We ran HSE06 on a pair made of a substitutional F impurity at the O site and a substitutional N impurity at the O site in cubic yttrium sesquioxide in Ia-3, #206 (charge -1, spin 1/2, about C1 symmetry, nucleus: Y with 5 O at 2.22 to 2.35 Å and 1 F at 2.43 Å, 4.02 Å from the atom with the most spin) (remark: hardly checked against measurements for such a metal; this charge is never the stable one; the orbital term is left out, and may be large; the isotropic part lacks core polarization) and found that its smallest-magnitude principal component of A(⁸⁹Y) is -28.5 MHz, its intermediate-magnitude principal value of the ⁸⁹Y hyperfine tensor is -29.3 MHz and its largest-magnitude principal component of A(⁸⁹Y) is -39.2 MHz.